{"formula": "W2V3Cr3Li4O16", "sg": "P1, triclinic", "xc": "r2SCAN+U", "formation energy [eV atom⁻¹]": -2.36}
{"formula": "ZnCr2VO6", "sg": "P1", "xc": "r2SCAN+U", "formation energy [eV atom⁻¹]": -2.25}
{"formula": "NpCeTl2O6", "sg": "Fm-3m, cubic", "xc": "r²SCAN", "formation energy [eV atom⁻¹]": -2.55}
{"formula": "In2SrI8", "sg": "C2/m, monoclinic", "xc": "r2SCAN+rVV10", "formation energy [eV atom⁻¹]": -0.94}
{"formula": "Hf3CrLi4S8", "sg": "R-3m, rhombohedral", "xc": "r²SCAN", "formation energy [eV atom⁻¹]": -1.59}
{"formula": "InLaSe2", "sg": "Amm2, orthorhombic", "xc": "r2SCAN+rVV10", "formation energy [eV atom⁻¹]": -1.61}
{"formula": "Ir2LuK3O9", "sg": "P6_3/mmc, hexagonal", "xc": "r²SCAN", "formation energy [eV atom⁻¹]": -1.70}
{"formula": "MoGd2O6", "sg": "I4_1/acd, tetragonal", "xc": "r²SCAN", "formation energy [eV atom⁻¹]": -3.14}